{"compound": "periclase (magnesium oxide)", "system": "complex of a nitrogen atom occupying an oxygen lattice site and a boron atom occupying a magnesium lattice site, charge +1, spin 1/2, about Cs symmetry, nucleus: Mg with 5 O at 1.99 to 2.18 Å, 1 N at 2.23 Å and 1 B at 2.46 Å, 2.23 Å from the atom with the most spin, mean of 2 alike", "method": "HSE06 hybrid DFT", "remark": "this charge is never the stable one; the isotropic part lacks core polarization", "isotropic ²⁵Mg hyperfine coupling a [MHz]": 0.96, "axial ²⁵Mg hyperfine coupling b (A∥ = a + 2b) [MHz]": -0.79}
{"compound": "alpha-alumina", "system": "complex of a nitrogen atom occupying an oxygen lattice site and a magnesium atom occupying an aluminum lattice site, charge +1, spin 1/2, about C1 symmetry, nucleus: Mg with 5 O at 1.85 to 2.22 Å and 1 N at 2.15 Å, part of the defect, 2.15 Å from the atom with the most spin", "method": "HSE06 hybrid DFT", "remark": "the isotropic part lacks core polarization", "isotropic ²⁵Mg hyperfine coupling a [MHz]": 2.64, "axial ²⁵Mg hyperfine coupling b (A∥ = a + 2b) [MHz]": -0.48}
{"compound": "hexagonal germanium dioxide", "system": "magnesium atom occupying a germanium lattice site, charge +2, spin 2, about C1 symmetry, nucleus: Mg with 5 O at 2.00 to 2.24 Å, part of the defect, 3.42 Å from the atom with the most spin", "method": "PBEsol on HSE06 geometries", "remark": "a lower, rearranged state exists; the ground state is unsure; another electronic state than HSE06's; the isotropic part lacks core polarization", "isotropic ²⁵Mg hyperfine coupling a [MHz]": 2.06, "axial ²⁵Mg hyperfine coupling b (A∥ = a + 2b) [MHz]": 0.03}
{"compound": "c-indium oxide", "system": "complex of a magnesium atom occupying an indium lattice site and a magnesium atom occupying an indium lattice site, charge -1, spin 1/2, on the In site with 6 O at a mean 2.18 Å and the In site with 6 O at a mean 2.19 Å, about C1 symmetry, nucleus: Mg with 6 O at 2.12 to 2.26 Å, part of the defect, 2.26 Å from the atom with the most spin", "method": "DD-PBE0 on HSE06 geometries", "remark": "this charge is never the stable one; the isotropic part lacks core polarization", "isotropic ²⁵Mg hyperfine coupling a [MHz]": 1.71, "axial ²⁵Mg hyperfine coupling b (A∥ = a + 2b) [MHz]": -0.21}
{"compound": "4H-SiC", "space_group": "P63mc", "system": "Mg on Si's site next to Sc on Si's site, 4H polytype, charge 0, spin 3/2, on the hexagonal site of Si and the quasi-cubic site of Si, about Cs symmetry, nucleus: Mg with 4 C at 2.08 to 2.12 Å, part of the defect, 2.08 Å from the atom with the most spin", "method": "r2SCAN on HSE06 geometries", "remark": "the ground state is unsure; the isotropic part lacks core polarization", "isotropic ²⁵Mg hyperfine coupling a [MHz]": 5.32, "axial ²⁵Mg hyperfine coupling b (A∥ = a + 2b) [MHz]": 0.71}
{"compound": "zinc-blende indium phosphide", "space_group": "F-43m, no. 216", "system": "complex of a phosphorus monovacancy and a magnesium atom occupying an indium lattice site, charge +1, spin 1/2, about C3v symmetry, nucleus: Mg with 3 P at 2.46 Å, part of the defect, 4.65 Å from the atom with the most spin", "method": "PBEsol on HSE06 geometries", "remark": "this charge is never the stable one; the isotropic part lacks core polarization", "isotropic ²⁵Mg hyperfine coupling a [MHz]": -0.52, "axial ²⁵Mg hyperfine coupling b (A∥ = a + 2b) [MHz]": -0.30}
{"compound": "anatase titanium dioxide", "space_group": "I4_1/amd, no. 141", "system": "complex of a nitrogen atom occupying an oxygen lattice site and a magnesium atom occupying a titanium lattice site, charge 0, spin 1/2, about Cs symmetry, nucleus: Mg with 5 O at 1.95 to 2.09 Å, part of the defect, 2.71 Å from the atom with the most spin", "method": "DD-PBE0 on HSE06 geometries", "remark": "the isotropic part lacks core polarization", "isotropic ²⁵Mg hyperfine coupling a [MHz]": 0.11, "axial ²⁵Mg hyperfine coupling b (A∥ = a + 2b) [MHz]": -0.15}
{"compound": "polar orthorhombic hafnium oxide", "space_group": "Pca2_1, no. 29", "system": "complex of an oxygen monovacancy and a magnesium atom occupying a hafnium lattice site, charge -1, spin 1/2, on the O site with 3 Hf at a mean 2.10 Å, about C1 symmetry, nucleus: Mg with 6 O at 2.10 to 2.47 Å, part of the defect, 3.95 Å from the atom with the most spin", "method": "HSE06 hybrid DFT", "remark": "the electron may be partly the host's own; the isotropic part lacks core polarization", "isotropic ²⁵Mg hyperfine coupling a [MHz]": -13.1, "axial ²⁵Mg hyperfine coupling b (A∥ = a + 2b) [MHz]": -0.91}
{"compound": "wurtzite aluminum nitride", "space_group": "P6_3mc, no. 186", "system": "complex of a nitrogen monovacancy and a magnesium atom occupying an aluminum lattice site, charge -1, spin 1/2, about Cs symmetry, nucleus: Mg with 3 N at 2.03 to 2.07 Å, part of the defect, 3.0 Å from the atom with the most spin", "method": "DD-PBE0 on HSE06 geometries", "remark": "the isotropic part lacks core polarization", "isotropic ²⁵Mg hyperfine coupling a [MHz]": 0.47, "axial ²⁵Mg hyperfine coupling b (A∥ = a + 2b) [MHz]": -0.75}
{"compound": "boron nitride", "space_group": "F-43m, no. 216", "system": "complex of a magnesium atom occupying a boron lattice site and a carbon atom occupying a boron lattice site, charge +1, spin 1/2, about Cs symmetry, nucleus: Mg with 4 N at 1.83 to 1.85 Å, part of the defect, 1.85 Å from the atom with the most spin", "method": "HSE06 hybrid DFT", "remark": "the isotropic part lacks core polarization", "isotropic ²⁵Mg hyperfine coupling a [MHz]": 7.09, "axial ²⁵Mg hyperfine coupling b (A∥ = a + 2b) [MHz]": -3.90}
{"compound": "β-gallium oxide", "space_group": "C2/m, no. 12", "system": "complex of a magnesium atom occupying a gallium lattice site and a magnesium atom occupying a gallium lattice site, charge +1, spin 3/2, on the Ga site with 6 O at a mean 2.00 Å and the Ga site with 6 O at a mean 2.00 Å, about C1 symmetry, nucleus: Mg with 6 O at 2.01 to 2.15 Å, part of the defect, 3.58 Å from the atom with the most spin", "method": "HSE06 hybrid DFT", "remark": "the isotropic part lacks core polarization", "isotropic ²⁵Mg hyperfine coupling a [MHz]": 0.59, "axial ²⁵Mg hyperfine coupling b (A∥ = a + 2b) [MHz]": -0.07}